Simulation summary

the reaction Al(CH3)2Cl* → Al(CH3)Cl* + CH3* on Al-terminated γ-TiAl(110) precovered with 8.8 Cl per nm², 1.37 nm² cell by optB88-vdW//rev-vdW-DF2 (remark: the same calculation in rev-vdW-DF2 missed its lab check on clean surfaces' barriers; the layer has a lower arrangement that the search missed; the barrier may be far too high, as the path may not begin at the reactant's lowest pose; the saddle has no imaginary mode on a rigid slab; the surface itself rearranges; counts from the reactant's rearranged layer; the top may be too high, as its layer is in a higher form than the reactant's; the search may have missed a lower arrangement of the layer; may include a further rebuilding of the surface; the layer is metastable; the saddle is mainly another motion than the bond's breaking; it binds differently on the clean surface) => transition-state energy relative to that on the clean surface, both referenced to the gas phase 2.84 eV
a 5-atom Pd cluster on bare RuAl(110), lowest flat-lying form by GGA-PBEsol => minimum Pd–Pd distance within the cluster 2.79 angstrom, closest contact with a surface Al atom 2.38 angstrom, total Bader charge of the cluster -2.73 e, ms of the cluster (Hirshfeld, net) 0.0 Bohr magnetons, adhesion energy relative to the free cluster frozen in its supported geometry (positive = bound) 14.71 eV
ZnSe (F-43m) at 6.25% Br occupancy of the Se site (1.4×10²¹ Br atoms per cm³), neutral dopants in a periodic supercell, undoped r2SCAN lattice parameters, without SOC by LAK on r2SCAN geometries (remark: not checked against measurements) => n/ND 1
otherwise unpassivated GaN(10-10) surface, reaction B(C2H5)3(g) + NH2* → NH(B(C2H5)2)* + C2H6(g) (exchange with a surface group; the two bonds swap partners) at a surface Ga atom, H adsorbed on a neighbouring N atom, 1.32 nm² slab cell by transition-state theory on HSE06-D3(BJ)//r2SCAN+rVV10 (remark: not checked against measurements) => decadic logarithm of the kinetic constant in 1/s for an intermediate crossing the barrier at 700 °C 7.1, decadic logarithm of the kinetic constant in 1/s for an intermediate crossing the barrier at 900 °C 8.1, decadic logarithm of the kinetic constant in 1/s for an intermediate crossing the barrier at 1100 °C 8.9